{"formula": "PZT 50/50", "sg": "R3m, #160", "case": "substitutional scandium on the lead site (ScPb), Wyckoff 3a site, 9-fold coordinated by O, mean neighbour distance 2.77 Å", "xc": "r²SCAN", "remark": "this charge state isn't settled", "shortest Sc–O separation, defect charge 0 [angstrom]": 2.02, "displacement of Sc from the lattice site in charge state 0 [angstrom]": 0.87}